Calculated properties

Within HSE06 on r2SCAN geometries, an In atom (bonded to 5 O; to 6 O without the defect; 3.66 Å from the defect) at an O vacancy holding two H (charge 0; as two H on metals; the missing O was bonded to 2 In and 2 Zn; nearest metals In at 2.0 Å, Zn at 2.2 Å, In at 2.3 Å, Zn at 2.5 Å and Zn at 3.5 Å) in a-InGaZnO4 (low density, 5.53 g/cc) (remark: such values missed their lab check, which had only other elements; a learned potential made the glass) is found to have a ¹¹⁵In nuclear quadrupole coupling constant (C_Q) of -304 MHz.